- H diffusion along the coincidence interface of Mo(110) with N-terminated wurtzite AlN(000-1), matched at 6:5 surface cells, rotated by 19.5°, AlN strained by 1.4% and -0.6%: PBEsol (remark: the same calculation in r2SCAN missed its lab check; an idealized interface) interstitial H migration energy along [-111] 0.70 eV, interstitial H migration energy along [1-12] 0.70 eV
- in-plane diffusion of H in the Σ3 (111)/[1-10] symmetric tilt GB of BCC W: r2SCAN (remark: this method missed its lab check) interstitial H migration energy along [1-10] 0.68 eV, interstitial H migration energy along [11-2] 0.68 eV